compound	symmetry	case	method	remark	result
Mg4Au3Ga intermetallic	P4/mmm, no. 123	-	PET-OMat-S (machine-learned potential)	-	volume 18.2 Å³ per atom
W3Mo3Al2 intermetallic	R32, no. 155	neutral tungsten vacancy (V_W), 32-atom supercell, elemental reference states	rev-vdW-DF2	doubtful: it includes the strain energy of another functional's geometry	formation energy 3.36 eV
Ca2Fe2Ge2N	C2/m, no. 12	-	r²SCAN	-	lattice constant a 10.70 Å; lattice constant b 3.946 Å; lattice constant c 6.917 Å
SnC7 (tin carbide)	P-43m, no. 215	-	HSE	doubtful: it includes the strain energy of another functional's geometry	energy of mixing from Sn and C in the Fd-3m structure 1394 meV/atom
TaRuRh2 intermetallic	Cmcm, no. 63	-	r²SCAN	-	formation energy -0.49 eV per atom
Cd2HgSe2Te	P3m1	(11-20) surface, 6.6 Å film	r²SCAN	-	calculated smallest direct gap 1.543 eV
Pt6Al7InSi (platinum aluminum indium silicide)	P1, no. 1	-	GGA-PBEsol	-	volume 16.2 Å³ per atom
In2GaAlTe4 (indium gallium aluminum telluride)	I-42m, no. 121	(100) surface, 12.4 Å thick	r2SCAN+SOC	doubtful: it includes the strain energy of another functional's geometry	surface energy 0.17 J/m²
CdZnS2	Pmm2	neutral Zn vacancy (site 1 of 2), 24-atom cell, from the pure elements	MACE-MPA-0 (machine-learned potential)	-	formation energy 3.48 eV
ZrPtSe2Te2	Cm, no. 8	two-dimensional crystal, 1L nanosheet	DFT-LDA	-	calculated band gap 0.21 eV
Sc2CoGa intermetallic	Fm-3m, no. 225	-	PBEsol+SOC	not the ground state	magnetic moment 0.04 μB per atom
VMo3	Fm-3m	(110) surface, 8.7 Å film	PET-OMat-S (machine-learned potential)	-	surface energy 2.82 J/m²
β-BaV2P4O14	-	tin-for-vanadium substitution (Sn_V), site fraction 1/4	GGA-PBEsol	-	substitution energy 2.54 eV
YScSb2 (yttrium scandium antimonide)	P-3m1, no. 164	-	MACE-MPA-0 (machine-learned potential)	-	formation energy -1.00 eV per atom
SrGaSi	P-6m2	Ni substituting for Ga, 1 in 8	SevenNet-l3i5 (machine-learned potential)	-	substitution energy -0.26 eV
Sc4RhInGa2 intermetallic	R-3m, no. 166	(10-10) surface, 5.5 Å thick	GGA-PBEsol	doubtful: this method may have relaxed the cell to another structure than the given one	surface energy 1.42 J/m²